At the r²SCAN level, RaH2SiP4O14 in P-1 shows an effective mass of holes in a direction inclined at 15° to [110] of 4.8 mₑ, an effective hole mass along a direction tilted 12° from the normal to the a–b plane of 9.1 mₑ and an effective mass of holes in a direction inclined at 11° to [1−10] of 27 mₑ.

According to r2SCAN+rVV10, NpRb2I5Cl in I4mm has a mh* (ab plane) of 2.6 mₑ and a c-axis hole effective mass of 1.7 mₑ.

According to r²SCAN, SnMgP2 in I-42d has a mh* (ab plane) of 0.66 mₑ and a c-axis hole effective mass of 0.56 mₑ.

At the r2SCAN+rVV10 level, C2H3Cl3GaN in Pnma shows a hole eff. mass (b direction) of 1.9 mₑ, a c-axis hole effective mass of 4.8 mₑ and a mh* (∥ a) of 14 mₑ.

At the r2SCAN+rVV10 level, Ca2Rb3Br7 in I4/mmm shows a mh* (ab plane) of 3.7 mₑ and a c-axis hole effective mass of 3.2 mₑ.

At the r2SCAN+rVV10 level, CeAg2RbCl8 in P-1 shows a hole eff. mass (4° from a) of 1.5 mₑ and an effective mass of holes in a direction inclined at 16° to [111] of 19 mₑ.

At the r2SCAN+rVV10 level, HgAgSe in C2/m shows an effective mass of holes in a direction inclined at 3° to [10−1] of 0.25 mₑ, an effective mass of holes in a direction inclined at 14° to [101] of 0.83 mₑ and a hole eff. mass (b direction) of 1.8 mₑ.

According to r²SCAN, HgMgO2 in C2/c has a hole eff. mass (b direction) of 1.0 mₑ, a hole effective mass perpendicular to the ab plane of 1.1 mₑ and a mh* (∥ a) of 1.9 mₑ.

At the r²SCAN level, MgTa2(P2O7)3 in P21/c shows a mh* (4° from a*) of 4.7 mₑ, a hole effective mass at 4° from the c axis of 5.5 mₑ and a hole eff. mass (b direction) of 46 mₑ.

At the r2SCAN+rVV10 level, Pb3Se2At2 in C2/m shows a hole eff. mass (b direction) of 0.23 mₑ, an effective mass of holes in a direction inclined at 7° to [10−1] of 0.42 mₑ and an effective hole mass along a direction tilted 20° from the normal to the a–b plane of 0.90 mₑ.

According to r²SCAN, strontium metagermanate in P-1 has a c-axis hole effective mass of 2.6 mₑ.

At the r2SCAN+rVV10 level, LiNa2Br3 in Immm shows a mh* (∥ a) of 1.4 mₑ, a hole eff. mass (b direction) of 2.2 mₑ and a c-axis hole effective mass of 4.1 mₑ.

According to r2SCAN+rVV10, MnN2Cl2 in C2/m has a hole eff. mass (b direction) of 1.3 mₑ.

According to r2SCAN+rVV10, Cu2TeCl6 in R-3 has a mh* (ab plane) of 7.2 mₑ and a c-axis hole effective mass of 11 mₑ.

At the r²SCAN level, AuCuCs2F8 in Immm shows a hole eff. mass (b direction) of 13 mₑ and a mh* (∥ a) of 47 mₑ.

According to r2SCAN+rVV10, SmSeCl in Pmmn has a hole eff. mass (b direction) of 0.18 mₑ and a mh* (∥ a) of 1.3 mₑ.

At the r²SCAN level, PdAg2LiCl6 in P1 shows an effective mass of holes in a direction inclined at 16° to [01−1] of 4.3 mₑ, an effective mass of holes in a direction inclined at 9° to [10−1] of 8.4 mₑ and an effective mass of holes in a direction inclined at 2° to [111] of 14 mₑ.

At the r2SCAN+U level, Mo2ZnO4 in P1 shows a hole effective mass at 5° from the normal to the ac plane of 5.4 mₑ, a hole eff. mass (5° from a) of 6.9 mₑ and an effective hole mass along a direction tilted 2° from the normal to the a–b plane of 41 mₑ.

At the r2SCAN+rVV10 level, FeY7I12 in R-3 shows a mh* (ab plane) of 2.3 mₑ and a c-axis hole effective mass of 1.8 mₑ.

At the r2SCAN+rVV10 level, C17H14N2O in P-1 shows a mh* (7° from b) of 9.1 mₑ and a hole eff. mass (12° from a) of 15 mₑ.

According to r2SCAN+rVV10, BaCu2Sb2Se6 in P-1 has a hole effective mass at 21° from the c axis of 0.73 mₑ, an effective mass of holes in a direction inclined at 19° to [1−10] of 0.91 mₑ and an effective mass of holes in a direction inclined at 24° to [110] of 3.1 mₑ.

At the r2SCAN+U+rVV10 level, Mn2MgBr6 in C2/m shows a hole eff. mass (b direction) of 0.63 mₑ and a mh* (∥ a) of 21 mₑ.

According to r2SCAN+U, CrFeTl2F6 in I4/mmm has a c-axis hole effective mass of 2.3 mₑ.

At the r2SCAN+rVV10 level, HgRb6Se4 in P6_3mc shows a mh* (ab plane) of 10 mₑ and a c-axis hole effective mass of 1.4 mₑ.